Formula; Space group; Functional; Relative energy vs. the Immm polymorph [meV/atom]
calcium oxide (CaO2); C2/c; PET-MAD-S 1.6 (machine-learned potential); -20.62